[r2SCAN] triclinic Ba2BiIrO6 in P-1 (remark: has imaginary modes; without LO-TO splitting): highest phonon wavenumber at q = 0 (without LO–TO splitting) = 691 cm⁻¹
[r2SCAN+rVV10] orthorhombic CsPr2Ag3Te5 in Cmcm (remark: without LO-TO splitting): highest phonon wavenumber at q = 0 (without LO–TO splitting) = 157 cm⁻¹